According to r2SCAN, YMn₂PdO₆ (Cmmm) has a max. atomic moment of 3.11 μ_B, a magnetization of 0.73 T, a magnitude of the spin polarization at the Fermi level of 100 % and a ferromagnetic stabilization energy relative to the lowest competing magnetic order of 14 meV per magnetic atom.